Calculated properties

Experiment gives AgGaSe2 (I-42d) a density of 5.84 g/cm³ (chalcopyrite, X-ray) and a cohesive energy of 3.651 eV per atom (mass spectrometry). With r2SCAN+rVV10, we obtain for chalcopyrite AgGaSe2 a D_calc of 5.69 g/cc, an energy relative to competing phases of -28 meV atom⁻¹ and an atomisation energy per atom of 3.42 eV atom⁻¹.

With r2SCAN, we obtain for CrO6TeTl (P-31c, #163) a D_calc of 7.35 g/cc, an energy relative to competing phases of -2 meV atom⁻¹ and an atomisation energy per atom of 4.18 eV atom⁻¹.

Calculations on BiO4Y (I41/amd, #141) with r2SCAN yield a D_calc of 6.43 g/cc, an energy relative to competing phases of 196 meV atom⁻¹ and an atomisation energy per atom of 4.95 eV atom⁻¹.

Calculations on Na2Si5Sr4Zn5 (R3m, #160) with r2SCAN+rVV10 yield a D_calc of 3.92 g/cc, an energy relative to competing phases of 7 meV atom⁻¹, an atomisation energy per atom of 3.07 eV atom⁻¹ and a DOS(E_F) of 0.16 per eV per atom.

With r2SCAN+rVV10, we obtain for GaS3Sc (Pnma, #62) a D_calc of 3.11 g/cc, an energy relative to competing phases of 11 meV atom⁻¹ and an atomisation energy per atom of 4.80 eV atom⁻¹.

With r2SCAN, we obtain for Sr3MgGe5O14 (P321) a D_calc of 4.78 g/cc, an energy relative to competing phases of -2 meV atom⁻¹ and an atomisation energy per atom of 5.29 eV atom⁻¹.

With r2SCAN, we obtain for Li2N4Zr3 (R-3m, #166) a D_calc of 5.78 g/cc, an energy relative to competing phases of 14 meV atom⁻¹, an atomisation energy per atom of 5.96 eV atom⁻¹ and a DOS(E_F) of 0.23 per eV per atom.

When BiTe (tsumoite, P-3m1) is measured, the density is 8.23 g/cm³. Calculations on BiTe (C2/m, #12) with r2SCAN yield a D_calc of 7.71 g/cc, an atomisation energy per atom of 2.47 eV atom⁻¹ and a DOS(E_F) of 0.123 per eV per atom.

With r2SCAN+rVV10, we obtain for Cl14Ni14RbSi14Y21 (P-6, #174) a D_calc of 4.10 g/cc, an energy relative to competing phases of -37 meV atom⁻¹, an atomisation energy per atom of 5.27 eV atom⁻¹ and a DOS(E_F) of 0.47 per eV per atom.

Calculations on Ge15SbTa48 (P1, #1) with r2SCAN yield a D_calc of 14.76 g/cc, an energy relative to competing phases of 62 meV atom⁻¹, an atomisation energy per atom of 7.17 eV atom⁻¹ and a DOS(E_F) of 0.54 per eV per atom.

Calculations on CoPt2Al2 (I4/mmm) with PBEsol yield a D_calc of 12.68 g/cc, an energy relative to competing phases of 124 meV atom⁻¹ and a DOS(E_F) of 0.36 per eV per atom.

Calculations on Hf11SiTi35V (Pm, #6) with r2SCAN yield a D_calc of 7.03 g/cc, an atomisation energy per atom of 5.06 eV atom⁻¹ and a DOS(E_F) of 0.857 per eV per atom.

With r2SCAN, we obtain for N13Nb14Pt2 (P3m1, #156) a D_calc of 9.27 g/cc, an energy relative to competing phases of 103 meV atom⁻¹, an atomisation energy per atom of 6.82 eV atom⁻¹ and a DOS(E_F) of 0.23 per eV per atom.

With r2SCAN, we obtain for MoW3 (Cmcm, #63) a D_calc of 16.97 g/cc, an energy relative to competing phases of 2 meV atom⁻¹, an atomisation energy per atom of 7.39 eV atom⁻¹ and a DOS(E_F) of 0.40 per eV per atom.

Calculations on AlCu2Li3S8Si2 (Pma2, #28) with HSE06 yield a D_calc of 2.68 g/cc.

Calculations on Li8Th3ZrTe12 (P2) with r2SCAN yield a D_calc of 5.22 g/cc, an energy relative to competing phases of 23 meV atom⁻¹ and an atomisation energy per atom of 3.88 eV atom⁻¹.

With rev-vdW-DF2, we obtain for Br2Ge2I2PtTe2 (P-3m1, #164) a D_calc of 6.11 g/cc and an energy relative to competing phases of 26 meV atom⁻¹.

With r2SCAN+rVV10, we obtain for Ca4I12LiNaRb2 (C2/m, #12) a D_calc of 3.67 g/cc, an energy relative to competing phases of 29 meV atom⁻¹ and an atomisation energy per atom of 3.26 eV atom⁻¹.

Calculations on CoGe2Rh4 (P4/mmm, #123) with r2SCAN yield a D_calc of 10.32 g/cc, an energy relative to competing phases of 36 meV atom⁻¹, an atomisation energy per atom of 5.26 eV atom⁻¹ and a DOS(E_F) of 0.41 per eV per atom.

Calculations on La2OSn (P4/nmm, #129) with r2SCAN+rVV10 yield a D_calc of 6.51 g/cc, an energy relative to competing phases of -10 meV atom⁻¹, an atomisation energy per atom of 5.81 eV atom⁻¹ and a DOS(E_F) of 0.27 per eV per atom.

Calculations on As3O12SbSr2 (P-31m, #162) with HSE06 yield a D_calc of 5.09 g/cc and an energy relative to competing phases of 10 meV atom⁻¹.

Calculations on Al2MgSe4 (R-3m, #166) with optB86b-vdW yield a D_calc of 3.86 g/cc and an energy relative to competing phases of 29 meV atom⁻¹.

With r2SCAN, we obtain for Cr2O12OsSr2Tl (C2/c, #15) a D_calc of 5.34 g/cc, an energy relative to competing phases of 38 meV atom⁻¹ and an atomisation energy per atom of 5.06 eV atom⁻¹.

With r2SCAN, we obtain for Cs6Ge8Mg (Pa-3, #205) a D_calc of 3.63 g/cc, an energy relative to competing phases of 14 meV atom⁻¹ and an atomisation energy per atom of 2.76 eV atom⁻¹.

With r2SCAN+rVV10, we obtain for As14CdCs4 (C2, #5) a D_calc of 4.12 g/cc and an atomisation energy per atom of 2.81 eV atom⁻¹.

Calculations on GdHg30LiS24Se8 (Cm, #8) with r2SCAN+rVV10 yield a D_calc of 7.46 g/cc, an energy relative to competing phases of 61 meV atom⁻¹ and an atomisation energy per atom of 2.23 eV atom⁻¹.

With r2SCAN, we obtain for HfInN11O7Ti4Zn12 (Pc, #7) a D_calc of 5.75 g/cc, an energy relative to competing phases of 36 meV atom⁻¹ and an atomisation energy per atom of 4.49 eV atom⁻¹.

Calculations on KZr2SbTe2 (P-3m1) with r2SCAN+rVV10 yield a D_calc of 5.71 g/cc, an energy relative to competing phases of 25 meV atom⁻¹, an atomisation energy per atom of 4.49 eV atom⁻¹ and a DOS(E_F) of 0.34 per eV per atom.

Calculations on As12Hg13In4Se36 (C2, #5) with r2SCAN+rVV10 yield a D_calc of 5.80 g/cc, an energy relative to competing phases of 44 meV atom⁻¹ and an atomisation energy per atom of 2.58 eV atom⁻¹.

With r2SCAN, we obtain for half-Heusler HfPdSn a D_calc of 10.60 g/cc, an energy relative to competing phases of -172 meV atom⁻¹ and an atomisation energy per atom of 5.35 eV atom⁻¹.

Calculations on BiInO3 (Pnma, #62) with r2SCAN yield a D_calc of 8.99 g/cc, an energy relative to competing phases of 36 meV atom⁻¹ and an atomisation energy per atom of 4.17 eV atom⁻¹.

With r2SCAN+rVV10, we obtain for Zr5ZnSb2 (Cmcm) a D_calc of 7.37 g/cc, an energy relative to competing phases of 46 meV atom⁻¹, an atomisation energy per atom of 5.29 eV atom⁻¹ and a DOS(E_F) of 0.56 per eV per atom.